Simulation summary

Calculations on CuCsS (space group Pnma, #62) with r2SCAN+rVV10 yield a Cu–S nearest-neighbor distance of 2.14 Å and a Cs–S nearest-neighbor distance of 3.48 Å.

Calculations on Al3V4Ti2C3 (space group C2/c, #15) with r²SCAN yield an electric field gradient (EFG) V_zz at titanium nuclei of 1.78 ×10²¹ V/m², a (V_xx − V_yy)/V_zz at the Ti site of 0.39, an abs(C_Q) for Ti of 10.6 MHz and a highest nuclear quadrupole resonance frequency of titanium of 2.24 MHz.